* Ru$_{4}$NiPt$_{3}$Al$_{8}$ (I4/mmm, no. 139): r2SCAN volume 13.3 Å³/atom
* SrFeRhAs$_{2}$ (I$\bar{4}$m2, no. 119): PBEsol formation energy -0.69 eV/atom
* SrLa$_{3}$Al$_{8}$ (Cm, no. 8), neutral point defect $\mathrm{La_{i}}$, 36-atom cell, from the pure elements: AM05 (remark: doubtful: it includes the strain energy of another functional's geometry) formation energy 4.65 eV
* CuPd15Ag20 (Cm): r2SCAN-L density of states within about 0.4 eV of the Fermi level 0.382 states/eV per atom
* ordered Cs$_{0.5}$Rb$_{0.5}$ZnP (P$\bar{3}$m1, no. 164), point defect $\mathrm{K_{Cs}}$, 1 in 4: PBEsol calculated widest gap near the Fermi level 0.389 eV, calculated gap between filled and empty levels 0.389 eV
* La9In3C2 (P-3m1), neutral In-on-La antisite (14-fold site), 28-atom cell: HSE06 density of states within about 0.4 eV of the Fermi level 0.560 states/eV per atom
* NH4At (P-43m), (110) surface, 15.4 Å film: r2SCAN+D3(BJ) electron affinity 2.22 eV
* MgMnPd6 (I4mm), neutral Mn-on-Mg antisite, 32-atom cell: r2SCAN mean outward shift of the defect site's first shell of neighbours -0.012 Å, largest shift of a host atom 0.017 Å
* PbS (P63/mmc), (11-20) surface, 10.2 Å film: HSE06 ionization potential 4.45 eV [expt.: PbS (Fm-3m): ionisation energy 5 eV (photoemission threshold)]
* Pt$_{5}$Au (P4/mmm, no. 123), point defect $\mathrm{Ni_{Pt}}$ (site 3 of 3), 5% Ni: HSE06 (remark: doubtful: the cells may be in different spin or electronic states, so their differences needn't come from the stated change) density of states within about 0.4 eV of the Fermi level 0.576 states/eV per atom, spin polarisation near the Fermi level -40.99 %, net spin moment of the cell 11.34 μB
* NbPdCu$_{4}$ (F$\bar{4}$3m, no. 216), neutral point defect $\mathrm{B_{i}}$, 24-atom cell: r2SCAN density of states within about 0.4 eV of the Fermi level 0.448 states/eV per atom
* RuRh$_{2}$Pt$_{6}$ (C2/m, no. 12), (100) surface, 8.2 Å film: LDA (remark: doubtful: it includes the strain energy of another functional's geometry) surface energy 2.67 J/m2